DFT results

With r2SCAN+rVV10, we obtain for a shorted capacitor of wurtzite Al0.67Sc0.33N (0001) between Ti-ended TiN(111) electrodes (8 cation planes thick, ordered alloy with zigzag chains of the rarer cation, rock-salt TiN strained to fit the film, abrupt single-domain model, with Hf in place of all the outermost cations at its top interface, polarized toward the top interface) (remark: not checked against measurements; the electrode is strained by up to 5.6%) an n-type Schottky barrier shift at the top interface with respect to the stoichiometric case of -0.88 eV.
Calculations on a ferroelectric Pca2_1 ZrO$_2$(001) film sandwiched between Mo(110) electrodes under short-circuit conditions (8 cation planes thick, bcc Mo strained to fit the film, abrupt single-domain model, polarization counted from cubic fluorite, with 1/2 O added and 1/2 H added for each outermost cation at its top interface, polarized away from the top interface) with r2SCAN+rVV10 (remark: not checked against measurements) yield an n-type Schottky barrier shift at the top interface with respect to the stoichiometric case of -0.17 eV.
Calculations on a shorted metal-ferroelectric-metal structure of Pca2_1 Hf$_{0.5}$Zr$_{0.5}$O$_2$(001) with Ti-terminated TiN(111) as top and bottom electrodes (8 cation planes thick, ordered alloy, rock-salt TiN strained to fit the film, single domain, polarization counted from cubic fluorite, with Si in place of all the outermost cations at its top interface, polarized toward the top interface) with RPBE on r2SCAN+rVV10 geometries (remark: not checked against measurements; an interface reacted; the reference film became distorted at an interface) yield an n-type Schottky barrier shift at the top interface with respect to the stoichiometric case of 0.03 eV.
Calculations on a ferroelectric Pca2_1 Hf$_{0.5}$Zr$_{0.5}$O$_2$(001) film sandwiched between Mo(110) electrodes under short-circuit conditions (8 cation planes thick, ordered alloy, bcc Mo strained to fit the film, single domain, polarization counted from cubic fluorite, with Sn in place of all the outermost cations at its top interface, polarized away from the top interface) with LDA on r2SCAN+rVV10 geometries (remark: not checked against measurements; an interface reacted) yield an n-type Schottky barrier shift at the top interface with respect to the stoichiometric case of 0.82 eV.